We ran r²SCAN+rVV10 on a 2-atom Pt cluster on bare cubic TaN(100), distorted (lowest form found, unreacted with the surface) (remark: this method missed its lab check; rests on an intact structure that is metastable against reacting with the surface; the program warned about an electronic state; the slab's magnetism may be an artefact; a soft, vacancy-free slab, unlike the real crystal) and found that its per-atom dissociation energy of the supported cluster into isolated adatoms is 0.24 eV and its adatom detachment energy (one atom, final state an isolated adatom) is 0.48 eV. When the reactant complex of the gas-phase protolysis W(CH3O)3Cl2 + CH3OH → W(CH3O)4Cl + HCl (doublet) is calculated with PW6B95-D3(BJ)//ωB97X-D3(BJ) (remark: not checked against measurements; strong spin-orbit coupling is left out), the enthalpy relative to the separated reactants at 298 K is -80.5 kJ mol⁻¹.